Computed values

With DFT (PBEsol), we obtain for YGaN$_2$ (space group Pmc2$_1$, orthorhombic) a calculated density of 5.455 g cm⁻³, an average nearest-neighbor distance of 2.018 Å, a lattice constant a of 3.500 Å, a unit cell dimension b of 6.282 Å, a unit-cell parameter c of 5.167 Å and an average Y-site bond length (4 nearest neighbors) of 2.251 Å.

With MACE-MPA-0 (machine-learned potential), we obtain for InTe (space group Fm-3m) a Hill shear modulus of 14.99 GPa, an isotropic Young's modulus in the Voigt–Reuss–Hill (VRH) scheme of 39.46 GPa, a C$_{11}$ of 66.45 GPa, a C$_{12}$ of 20.54 GPa and a C$_{44}$ of 11.19 GPa.

Calculations on TiSi2C3 (space group P3m1) with HSEsol yield a computed lowest direct band-gap energy E$_{dir}$ of 1.803 eV.

With PET-OMAD-S+D3(BJ) (machine-learned potential), we obtain for Cd5S2Se2Te (space group I-4m2) a Hill shear modulus of 14.27 GPa, an isotropic Young's modulus in the Voigt–Reuss–Hill (VRH) scheme of 39.48 GPa, a C$_{11}$ of 81.99 GPa, a C$_{12}$ of 38.28 GPa, a C$_{13}$ of 51.16 GPa and a C$_{33}$ of 64.69 GPa.

Calculations on ZnCdSSe (space group Pm, monoclinic) (uniaxial strain ε = +2% along [010]) with PET-OMAD-S+D3(BJ) (machine-learned potential) yield a cell volume per atom of 23 Å3/atom.

Calculations on Co$_3$Ni$_5$Si$_3$Ge (space group Pm, monoclinic) (+3.38% [001]/[100] shear strain) with DFT (PBEsol) yield an electronic DOS in a window of about ±0.4 eV centered on the Fermi energy of 0.630 states/eV per atom, a strain-induced change in total energy of 2.444 meV atom⁻¹ and a shear component of the stress tensor of 2.191 GPa.

With DFT (PBEsol), we obtain for TiSnS (space group P3m1, trigonal) a cell volume per atom of 19 Å3/atom.

With DFT (PBE), we obtain for ordered Zr$_{0.5}$Hf$_{0.5}$O$_2$ (space group P4/mmm, tetragonal) an electron effective mass of 0.89 m_0.